First-principles data

* adsorbate-free Co(0001), surface Co atom (bonded to 9 Co, and to C of the adsorbate; 0.1 Å above the adsorbate-free surface's top heavy atom; one of 3 alike) beside reacted CF2 (split into CF (on Co) and F (on Co)), θ = 1.19 nm⁻²: PBEsol ΔSCF on r2SCAN+rVV10 geometries (remark: its lab check passed, but had no case like this; other products may be lower; about the mean of a spin-split line) ΔE_B(Co 2p3/2) relative to the substrate line -0.05 eV
* rutile (TiO₂), nickel at the titanium position, total magnetic moment 1 μB for q = -1 and 2 μB for q = -2: HSE06 hybrid DFT (remark: depends on the cell's size; the host also self-traps holes; such barriers missed their lab check, and real ones can be far lower) classical barrier to hole trapping by the defect in charge state -2, from configuration-coordinate curves 0.02 eV, Marcus-theory energy barrier to hole capture, initial charge -2 0.02 eV
* zinc-blende AlAs, aluminum vacancy complexed with silicon at the aluminum position, charge -2, atom: As with 3 Al at 2.40 to 2.41 Å, 2.2 Å from the defect: HSE06 ΔSCF on r2SCAN geometries (remark: such values missed their lab check; one k-point can split like atoms by about 0.3 eV) As 3d core-level shift relative to the perfect crystal -1.51 eV
* hexagonal La₂O₃ (P3̄m1), cobalt at the lanthanum position: r2SCAN with HSE06 band edges (remark: less sure for a partly filled d or f shell; r2SCAN misplaces the host's 4f levels; a charge may not be stable; an unsure finite-size correction; the host's gap may be too narrow; this method missed its lab check) transition level (-4/-3) above E_v 5.10 eV, transition level (-4/-3) below E_c 0.19 eV